Computed values

Within HISS, a stack of SiO2 on relaxed Si0.25Ge0.75(001) (the stack's interface 1) (remark: one small model of the interface; the alloy is an ordered stand-in; the same calculation in HSE06 missed its lab check) is found to have a hole barrier from Si$_{0.25}$Ge$_{0.75}$ into amorphous SiO$_2$ (VBM of Si$_{0.25}$Ge$_{0.75}$ minus VBM of amorphous SiO$_2$) of 4.92 eV and a CB offset for electrons in Si$_{0.25}$Ge$_{0.75}$ at the barrier of amorphous SiO$_2$, E$_C$(a-SiO$_2$) − E$_C$(Si$_{0.25}$Ge$_{0.75}$) of 2.51 eV.